Calculations on one HCl molecule in densified SiO2 glass with r2SCAN+rVV10 (remark: not checked against measurements; the glass is a bond-switching model; for the intact gas, which may also react with the glass; in some cells the top is approximate, as no saddle converged) yield a median permeation activation energy EP (5 cells, maximum along the most favorable pathway through the glass, measured from the free gas) of 2.24 eV, a zero-point-corrected permeation barrier (maximum along the most favorable pathway through the glass, referenced to the isolated gas-phase species, median of 5 simulation cells) of 2.32 eV, a median Ea for diffusion (highest transition state on the easiest route through the glass vs. the most stable site, n = 5 cells) of 2.25 eV and a ZPE-corrected diffusion barrier (highest point on the lowest-barrier path through the glass, relative to the most stable site, median of 5 cells) of 2.28 eV.